Computed values

1. corundum-type thulium sesquisulfide: G0W0@r2SCAN (remark: 4f levels left out) lowest direct E<sub>g</sub>^QP (G0W0 from r2SCAN) 4.45 eV, difference between the direct and fundamental band gaps (G0W0 from r2SCAN) 0.28 eV